First-principles data

When trigonal MgZn3Se2Te2 in P3m1, #156 (-3.6% (0001) biaxial strain, out-of-plane dimension fixed) is calculated with DFT-r2SCAN (remark: without LO-TO splitting), the highest optical phonon frequency at Γ is 338 cm⁻¹.
We ran DFT-PBEsol on Sr2ScAlO6 in Fm-3m (remark: without LO-TO splitting) and found that its highest optical phonon frequency at Γ is 724 cm⁻¹.
We ran DFT-r2SCAN on orthorhombic InGaAsSb in Pmm2, #25 (-4.5% [100] uniaxial strain) (remark: without LO-TO splitting) and found that its highest optical phonon frequency at Γ is 245 cm⁻¹.
We ran HSE06+D3(BJ) on trigonal HfPt3S8 in P-3m1, #164 ((0001) in-plane biaxial strain of +3%) (remark: without LO-TO splitting) and found that its highest optical phonon frequency at Γ is 355 cm⁻¹.
We ran rVV10 on monoclinic gallium(II) bromide in C2/m, #12 (remark: doubtful: it relaxed to a cell whose proportions differ from the given one's by over 8%; without LO-TO splitting) and found that its highest optical phonon frequency at Γ is 294 cm⁻¹.
We ran DFT-PBEsol on In4Ga2P3Bi3 in Pmm2 (remark: without LO-TO splitting) and found that its highest optical phonon frequency at Γ is 305 cm⁻¹.
When In3Al3P5Sb in P3m1 is calculated with PET-MAD-S 1.6 (machine-learned potential) (remark: without LO-TO splitting), the highest optical phonon frequency at Γ is 447 cm⁻¹.
We ran DFT-r2SCAN on Ca4P2O in I4/mmm (remark: without LO-TO splitting) and found that its highest optical phonon frequency at Γ is 470 cm⁻¹.